crystal, case, method, result
complex between the products WBr3F2 and HBr of the gas-phase WBr4F + HF protolysis, doublet state, ωB97X-D3(BJ), H-Br distance (bond that the reaction forms) 1.43 Å; H-Br Mayer bond order (bond that the reaction forms) 0.94
transition state for the gas-phase protolysis reaction BBr3 + H2O2 → BBr2OOH + HBr, singlet-state reaction, ωB97X-D3(BJ), H-Br distance (forming bond) 1.64 Å; H-Br Mayer bond order (forming bond) 0.58